Computed values

| compound | space group | case | method | remark | result |
|---|---|---|---|---|---|
| Ag3TeF | R3 | - | DFT (PBEsol) | doubtful | static dielectric constant κ 16.5 |
| NdHI2 | P63/mmc | - | SCAN+rVV10 | - | magnetization M 0.75 μB per atom |
| CGe12Si3 | P3m1 | - | r2SCAN meta-GGA | - | mass density 4.801 g/cm^3; average nearest-neighbor distance 2.342 Å; lattice constant a 3.891 Å; c 25.53 Å; mean distance d_avg of the 4 nearest atoms from the C site 2.234 Å |
| Ge3S4Te2 | P3m1 | on the lattice of Sn3S4Te2 | rVV10 | - | min. optical phonon freq. at Γ (imag. as negative) -37.94 cm^-1 |
| TiRb2Cl2Br4 | C2/m | - | r2SCAN meta-GGA | without LO-TO splitting | highest-frequency Γ mode without LO–TO splitting 335 cm^-1 |
| Ti3Mo3Ge2Si | P-62m | - | SevenNet-0 (machine-learned potential) | - | formation energy -0.64 eV per atom |
| V3Se (vanadium selenide) | Pm-3n | - | PBEsol+DMFT | - | maximum dynamically screened moment of a d shell in the paramagnetic state 0.121 μB; instantaneous d-shell moment (maximum over sites) 1.852 μB; effective mass enhancement 1.232 |
| BeMg4Se2Te3 | Imm2 | - | r2SCAN meta-GGA | - | formation energy -1.07 eV per atom |